First-principles data

With r2SCAN, we obtain for Ti-for-Si substitution at the β-Si3N4(0001)/Si-terminated CoSi2(111) CSL interface (one solute atom per 0.49 nm², matched at 4:1 surface cells, rotated by 0°, Si3N4 strained by -1.2% and -1.2%) (remark: not checked against measurements; an idealized interface, with no sites tried inside the Si3N4; the fracture surfaces are metastable) an E_seg^FS, substitutional solute from bulk CoSi2 to the CoSi2 fracture surface (negative = bound) of -0.32 eV.

Calculations on an O atom (bonded to 2 In, 1 Ga and 1 Zn; 3.40 Å from the defect) at interstitial H (charge -1; as a hydroxyl; nearest metals In at 2.5 Å, Zn at 2.5 Å, In at 2.9 Å, Zn at 3.0 Å and In at 3.2 Å) in amorphous In-Ga-Zn oxide (In:Ga:Zn = 2:2:1) with r2SCAN (remark: such values missed their lab check; a learned potential made the glass; metals trap two of the electrons, and in HSE06 such forms are almost never as stable as charge +1; includes a lasting rearrangement of the glass; the sign means little, as η is near 1) yield a ¹⁷O quadrupole coupling constant (C_Q) of 3.14 MHz and an EFG asymmetry parameter η of 0.91.

With r2SCAN+rVV10, we obtain for bis(1-dimethylamino-2-methyl-2-propoxo)tin adsorbed on hydroxylated α-Al2O3(0001), with 15.3 bridging OH per nm² (coverage 0.73 per nm², intact) (remark: partly dissociated, with a bond stretched by over 18%) a net QTAIM charge of the adsorbate of 0.01 e and a change in vacuum level on adsorption of 0.02 eV.

With ωB97X-D3(BJ), we obtain for the gas-phase insertion Si(CH3)3(N(CH3)2) + SiCl2 → CH3N(CH3)Si(CH3)2SiCl2CH3 a separation in the product of the silicon and carbon atoms whose bond was cleaved of 3.64 Å, a Mayer bond index for the cleaved Si-C bond in the product of 0.00, a Si-Si distance (new bond in the product) of 2.33 Å, a Si-Si Mayer bond order (new bond in the product) of 0.87, a new Si–C bond length in the product of 1.86 Å and a Mayer bond order (MBO) of the newly formed Si–C bond in the product of 1.16.

With PBE0-D3(BJ)//ωB97X-D3(BJ), we obtain for the gas-phase dissociative electron attachment e⁻ + InMe(NEtMe) → In(NEtMe)⁻ + CH3 (remark: not checked against measurements) a thermochemical threshold at 0 K of 0.60 eV.

Calculations on a Si dangling bond (backed by two N and one O) with added O near the interface of Si4O5N2 on Si(001) (1.9 Å into the amorphous Si4O5N2 from interface 1) with HSE06 (remark: one site in one model; shallow levels aren't counted; a lower structure may be missing; the passivant also bonds to other atoms) yield a stable defect charge state q from VBM to CBM of Si of -1 e.

With ωB97X-D3(BJ), we obtain for gaseous WPhF5 (name: pentafluoro(phenyl)tungsten) a Hirshfeld atomic charge of W of 0.92 e, a Hirshfeld charge on the phenyl ligand of -0.03 e, a minimum Hirshfeld atomic charge q(F) of -0.20 e and a highest q_Hirshfeld among the F atoms of -0.17 e.

Calculations on the dissociation of adsorbed CH3C into adsorbed CH2C and H on Mo/N-terminated β-Mo2N(001) with harmonic transition-state theory on r2SCAN+rVV10//rev-vdW-DF2 (remark: the same calculation in rev-vdW-DF2 missed its lab check on barriers) yield a log10(kf/s⁻¹) at 200 °C of 9.9, a log10(kf/s⁻¹) at 300 °C of 10.5, a log10(kf/s⁻¹) at 400 °C of 10.9 and a log10(k_rev/s⁻¹) at 300 °C, per site at unit coverages of 7.6.

Calculations on Ge–S bond cleavage in GeH2(OH)-SGeH3 (a cluster model of GeS2) by HF in aqueous solution (3 further explicit waters, etchant at 1 mol/L, an alternative to the lowest path found, associative path) with PBE0-D3(BJ)/SMD//B3LYP-D4 (remark: this method missed its lab check) yield a Δ‡G at 25 °C (greatest increase from the reactants or any preceding local minimum) of 69.6 kJ/mol.

With vdW-DF2, we obtain for SiBr4 adsorbed on bare Cu(111) (coverage 1.14 per nm², intact) (remark: the same calculation in r2SCAN+rVV10 missed its lab check; at best metastable, as a reacted form is lower in r2SCAN+rVV10) an adsorption energy E_ads (negative = exothermic) of -0.46 eV.

Calculations on the reaction H* → H(g) (desorption of a radical) at a surface Si atom on H-covered 3C-SiC(001)-2×1 (1.52 nm² cell) with r2SCAN+rVV10 yield a length of the Si-H bond before it breaks of 1.49 Å.

Calculations on Er on Si's site in beta-Si3N4 [P63/m] (charge -1, no free-carrier scattering, 1e20 defects/cm³, averaged over directions) with HSE06 (partly with r2SCAN force constants) + T-matrix and Boltzmann transport (remark: the same calculation in r2SCAN missed its lab check on dopants that give free carriers; the defect's scattering is probably a little low; this method makes the pure crystal's conductivity far too high) yield a κph at T = 200 K of 58.7 W m⁻¹ K⁻¹, a κph at T = 400 K of 43.0 W m⁻¹ K⁻¹ and a κph at T = 600 K of 34.2 W m⁻¹ K⁻¹.

With rev-vdW-DF2, we obtain for an ordered monolayer of the amine C12H27N (R-NH2 → RNH2*, R = dodecyl) on clean W(110) (remark: not checked against measurements; a small difference, which magnifies errors) a differential reaction energy per molecule from 3.54 to 4.04 molecules/nm² (negative = favorable) of -1.5 eV and a differential reaction energy per molecule from 4.04 to 4.72 molecules/nm² (negative = favorable) of -1.9 eV.

Calculations on SrAs3 [C2/m, #12] (r2SCAN structure, axes c < b < a) with HSE06 + Boltzmann transport with a constant mean free path (remark: the same calculation in r2SCAN missed its lab check; without dispersion, so weakly bound layers or chains may lie too far apart; its Fermi surface is small, so slight doping could change this greatly; this method found a gap on its coarse mesh, which may be false; the mean Hall coefficient's sign depends on the scattering that is assumed; so anisotropic that a polycrystal's value can lie far from the mean) yield an ordinary Hall effect (OHE) coefficient averaged over orientations at 295 K (weak field, negative for electrons) of -405 ×10⁻¹⁰ m³/C.

With rev-vdW-DF2, we obtain for Al adatom on free-standing monolayer 2H-MoS2 (remark: depends on the cell's size; a carrier spreads over the cell; not checked against measurements) an E_f(q = 0), μ_Al = μ(fcc Al) of 1.75 eV.

Calculations on the band of the skeletal bend at C bonded to C and two O (mixed with the skeletal bend at C bonded to C and three F; the lower in wavenumber of 2 such; one mode per cell) at the reacting site after the step OH* + CF3COOH → O2CCF3* + H2O on hydroxylated monoclinic HfO2(-111), with 2.3 terminal OH and 2.3 bridging OH per nm² (1.3 nm² cell) with PBEsol (remark: such values missed their lab check in r2SCAN+rVV10; the product may have lower forms) yield a band position (harmonic approximation) of 775 cm⁻¹.

Calculations on an O atom (neighbours In at 2.06 Å (which has 5 O), In at 2.10 Å (4 O), In at 2.13 Å (6 O); 3.39 Å from the defect) at an O vacancy (charge +1; the missing O was bonded to 3 In and 1 Zn; nearest metals Zn at 1.9 Å, In at 2.1 Å, In at 2.4 Å, In at 2.7 Å and Zn at 3.6 Å) in In-Ga-Zn oxide (amorphous, 1:1:2 metal atomic ratio) with LAK on r2SCAN geometries (remark: not checked against measurements; a learned potential made the glass; it may ionize in a larger cell; this form is never the stable one in HSE06) yield an isotropic component of the ¹⁷O hyperfine tensor of -53.5 MHz, a principal ¹⁷O HFCC (smallest in magnitude) of -43.5 MHz, a principal ¹⁷O hyperfine coupling constant of intermediate magnitude of -43.6 MHz and a ¹⁷O hyperfine tensor eigenvalue of greatest magnitude of -73.5 MHz.

Calculations on one Ga atom on free-standing monolayer 1T-HfS2 with two S vacancies, one in each face and as close as they can be (at the transition state for passing through) with r2SCAN+rVV10 (remark: the spin state depends on the k-mesh) yield a local magnetic moment on the Ga atom from Hirshfeld partitioning of 0.01 Bohr magnetons and a total spin magnetic moment of 1 Bohr magnetons.

Calculations on interstitial H in amorphous In-Ga-O with an In/Ga atomic ratio of 1/2 (charge -1, as a hydroxyl whose O is bonded to Ga at 1.86 Å, In at 2.26 Å, with the next O 1.74 Å from H) with r2SCAN (remark: a learned potential made the glass; this method's wavenumbers just missed their lab check) yield an O-H stretching frequency in the harmonic approximation of 3312 cm⁻¹, an oxygen–hydrogen bond length of 0.986 Å and a net charge on H by Bader partitioning of 0.63 e.

Calculations on adsorbed HCHO on Al/Sc-terminated Al3Sc(111) with RPBE//rev-vdW-DF2 (remark: the same calculation in rev-vdW-DF2 missed its lab check) yield an E_ads (negative if bound) of -1.43 eV and a formation energy referenced to gas-phase CH4, H2O and H2 of 0.94 eV.

With r2SCAN+rVV10 + transition-state theory with a kT/h prefactor, we obtain for a Ga dangling bond with two As and one O back-bond near the Al2O3/Ga-terminated GaAs(001) interface (0.8 Å into the GaAs from interface 1, the upper cation-terminated (001) face of GaAs against Al2O3, total charge 0, reaction: Ga-H + HF → Ga-F + H2) (remark: one path at one site in one model; the products have a lower arrangement; not checked against measurements) a decadic logarithm of the ZPVE-corrected rate constant of the reverse reaction in s⁻¹ at 125 °C of -5.6 and a decadic logarithm of the ZPVE-corrected rate constant of the reverse reaction in s⁻¹ at 400 °C of 2.2.

Calculations on a Cl atom (bonded to Si of the surface) of the adsorbed product of the step SiMe3Cl → SiMe3* + Cl* on Si(100)-p(2×2) (clean, buckled dimers) (coverage 0.85 per nm²) with PBEsol ΔSCF on r2SCAN+rVV10 geometries (remark: not checked against measurements; the product may have lower forms) yield a Cl 2p3/2 binding energy shift relative to Cl bonded to Si in gas-phase trimethylchlorosilane of -1.33 eV.

Calculations on the reaction Si-CH3 + NH3 → Si-NH2 + CH4 of one molecule with one Si-CH3 bond in amorphous carbon-doped silicon oxide (SiCOH) with a methyl/Si molar ratio of unity (represented by Si22C22O33H66) (mean over 2 typical bonds) with r2SCAN+rVV10 (remark: barely checked against measurements; the glass is a bond-switching model; probably about 0.2 eV too low, to judge by coupled cluster on molecules; the molecule may have easier ways to react; at some sites it includes the molecule's move from another atom, where it may react more easily) yield an ETS − E(lowest state of the molecule beside the bond) of 2.04 eV.

Calculations on a kink in the close-packed steps (A and B in turn) on the (0001) surface of Ru [P63/mmc] (unreconstructed, from the vicinal (-1 4 -3 25) surface with kinks 9.4 Å apart and terraces 8.3 Å wide, mean of the A and B steps) with LDA on rescaled PBEsol geometries (remark: the same calculation in r2SCAN+rVV10 missed its lab check) yield a kink formation energy Ek of 336 meV, an average thermal kink spacing estimated at 25 °C for non-interacting kinks of 63000 nm, an average thermal kink spacing estimated at 200 °C for non-interacting kinks of 500 nm and an average thermal kink spacing estimated at 400 °C for non-interacting kinks of 44 nm.